First-principles data

| Formula | Symmetry | System | Method | Remark | Result |
|---|---|---|---|---|---|
| trigonal Ga2 In1 N4 Sc1 | P3m1 | - | PET-MAD-S 1.6 (machine-learned potential) | - | volume 13.2 Å³/atom |
| tetragonal Mg1 S4 Zn3 | I-42m | - | PBEsol | - | volume 20.0 Å³/atom |
| CsCNS | Pnma | +1.2% shear strain between [010] and [001] | PBEsol+D3(BJ) | - | calculated band gap 3.91 eV |
| SiGe | Pmma | +2.4% biaxial strain in the (100) plane | LDA | - | lowest optical phonon at the zone centre (negative if imaginary) 100.7 cm⁻¹ |
| orthorhombic As1 Cd1 Mg2 P1 | Pmm2 | - | PBEsol | - | volume 20.3 Å³/atom |
| GaAlSbBi | P3m1 | +0.75% biaxial strain in the (0001) plane | PBE | - | volume 32.1 Å³/atom |
| trigonal S1 Te1 V1 | P-3m1 | in the unit cell of MoSTe | r²SCAN+rVV10 | - | density of states within about 0.2 eV of the Fermi level 0.189 states/eV per atom; spin polarisation near the Fermi level -51.15 %; largest spin moment on one atom 0.936 μB |
| orthorhombic As2 Ga4 P1 Sb1 | Pmm2 | - | r2SCAN | doubtful: it includes the strain energy of another functional's geometry | energy of formation -0.38 eV/atom |